compound & symmetry & case & theory & remark & result \\
\hline
RhNi5Cu6 & P2/m & - & DFT-PBEsol & - & incompressibility 202 GPa \\
Na₂UF₆ & P-3, #147 & - & DFT-PBEsol & - & maximum spin magnetic moment on a single atom 1.650 μB \\
A15 V₃Al & - & - & SevenNet-l3i5 (machine-learned potential) & - & atomic volume 13.9 Å3/atom \\
LaCu₁₀In & Pmmm, #47 & - & r²SCAN+rVV10 & - & N(E) within ~0.4 eV of EF 0.384 states/eV per atom \\
Pd₄AgSn(100) slab & C2/m, #12 & 12.6 Å film & DFT (r2SCAN) & - & N(E) within ~0.2 eV of EF 0.423 states/eV per atom \\
δ′-NbN & - & hydrogen-for-nitrogen substitution, 1 in 18 & hybrid DFT (HSE06) & - & N(E) within ~0.4 eV of EF 0.199 states/eV per atom \\
Li₈PtO₆ & R-3, #148 & nitrogen-for-oxygen substitution, 4.17% N & DFT-PBEsol & doubtful: the cell isn't fully relaxed & net spin magnetisation per cell 1 μB; maximum spin magnetic moment on a single atom 0.484 μB \\
La₂NiPtO₆(010) slab & P2₁/c, #14 & 11.3 Å film & HSE12s & - & calculated Eg 1.58 eV \\
Fe₃Al & I4/mmm, #139 & germanium-for-aluminum substitution, 1 in 8 & DFT (r2SCAN) & - & N(E) within ~0.4 eV of EF 0.722 states/eV per atom; spin polarisation in the vicinity of the Fermi level -46.17 %; net spin magnetisation per cell 55.19 μB; maximum spin magnetic moment on a single atom 2.557 μB \\
TiTaW₁₄ & Cmmm, #65 & neutral interstitial helium, 32-atom cell, from the pure elements & DFT (r2SCAN) & - & E_f 4.93 eV \\
SrIrBN(100) slab & P4/nmm, #129 & 13.1 Å film & MACE-MPA-0 (machine-learned potential) & - & surface formation energy 1.43 J m⁻² \\
YAgZrS₄ & Imma, #74 & neutral yttrium vacancy, 28-atom cell & rMS-RPBEl & - & calculated maximum gap around the Fermi energy 0.885 eV; calculated energy gap between occupied and unoccupied states 0.000 eV \\